At the DFT (r2SCAN) level, Ta on the Zr site (TaZr) (site 4 of 4) in Zr4Sr4O11 (No. 1) (1 in 8) shows an a-axis length of 5.805 Å, a unit cell dimension b of 5.798 Å, a length of lattice vector c of 8.203 Å, an average distance from the dopant site to its 6 nearest neighbors of 2.018 Å and a relative change in mean atomic volume of -0.864 %.